Calculated properties

Calculations on the reaction Sc* + 3 F* + 3 HCl(g) → Sc vacancy + ScCl3(g) + 3 HF(g) at a top Sc atom (originally bonded to 6 F) on ScF3(100) at its sixfold site (1.62 nm² cell) with r²SCAN+rVV10 (remark: this method missed its lab check on which materials etch; includes a rearrangement of the surface; the vacancy's form may be peculiar to r2SCAN+rVV10) yield a ΔE_rxn per atom removed (overall reaction) of 4.96 eV.